When the jump of one host Pt atom into a neighboring Pt vacancy in PtSi (space group Pnma) (2.9 Å jump with fractional vector 0.01, -0.5, -0.38) is calculated with RPBE + a wind-force scattering model (remark: the same calculation in r2SCAN missed its lab check; the crystal distorts easily, so it may depend on the cell; its sign is often wrong in transition metals), the electromigration wind-force coefficient K, Z*_wind × ρ, with j parallel to the jump vector (negative = force in the direction of electron flow) is -290 μΩ·cm.